Simulation summary

Task: estimate the r²SCAN+rVV10 with HSE06 band edges result for P4_2/mnm MoO2(100) on top of Fm-3m SrO(100) (remark: this method failed a lab check: a barrier's change between two metals on one substrate).
Answer: ΦBn 3.96 eV and ΦBp 0.819 eV